Calculated properties

TbPtGa (space group Pnma) by r2SCAN -> spectral reflectance R(λ) at 450 nm 41 %, spectral reflectance R(λ) at 550 nm 47 %, spectral reflectance R(λ) at 633 nm 54 %, spectral reflectance R(λ) at 650 nm 54 %
Au2Cs2P2S6 (space group C2/m) by r2SCAN+rVV10 -> ⟨V_Bader⟩(Cs) 35.4 Å3, ⟨V_Bader⟩(Au) 29.3 Å3, ⟨V_Bader⟩(P) 11.0 Å3, ⟨V_Bader⟩(S) 28.9 Å3
Hg2Ca (space group P6/mmm) by r2SCAN -> unscreened plasma frequency 5.20 eV, RMS Fermi velocity 7.86 ×10⁵ m/s, interconnect figure of merit ρλ 15.9 ×10⁻¹⁶ Ω m², smallest intraband plasma frequency 4.77 eV, largest principal plasma frequency 5.96 eV, ρλ product along the best axis 13.9 ×10⁻¹⁶ Ω m²
AuIrMg4La2 (space group Amm2) by r2SCAN -> mean atomic volume 23.8 A^3/atom
Nb2Te3S (space group P3m1) by r2SCAN+rVV10 -> net magnetic moment μ 0.27 μ_B/atom
CoTa4As (space group P4/mcc) by r2SCAN -> unscreened plasma frequency 2.02 eV, RMS Fermi velocity 2.63 ×10⁵ m/s, interconnect figure of merit ρλ 34.4 ×10⁻¹⁶ Ω m², smallest intraband plasma frequency 1.85 eV, largest principal plasma frequency 2.31 eV, ρλ product along the best axis 28.8 ×10⁻¹⁶ Ω m²
Lu2Ni12As7 (space group P-6) by r2SCAN -> Lu 5d partial density of states at the Fermi level per eV per Lu atom 0.46, Lu 4f partial density of states at the Fermi level per eV per Lu atom 0.002, Ni 3d partial density of states at the Fermi level per eV per Ni atom 0.61, As 4s partial density of states at the Fermi level per eV per As atom 0.024, As 4p partial density of states at the Fermi level per eV per As atom 0.30
HfGa2MgO6 (space group R3) by r2SCAN -> shear modulus of elasticity 82.8 GPa, Young modulus 217 GPa, Poisson's ratio (μ) 0.31, ρ 6.94 g/cm³, bulk modulus B 186 GPa, AU 0.38
Ba5Ga6H2 (space group P-3c1) by r2SCAN shifted to the HSE06 gap -> calculated optical absorption onset relative to Eg 0.42 eV, photon energy at which the direct absorption coefficient reaches 10 μm⁻¹ 1.26 eV, α_direct at λ = 589 nm 49 per μm, photovoltaic efficiency limit of a 0.5 μm film from direct optical transitions 18.4 %
GaInZnSe2S2 (space group C2) by r2SCAN -> second-order elastic constant C46 0.3 GPa
BiAgFr2Br6 (space group Fm-3m) by r2SCAN+rVV10 -> formation energy -1.29 eV/atom
In3VHf4 (space group P4/mmm) by r2SCAN -> ⟨V_Bader⟩(Hf) 18.9 Å3, ⟨V_Bader⟩(V) 16.5 Å3, ⟨V_Bader⟩(In) 24.8 Å3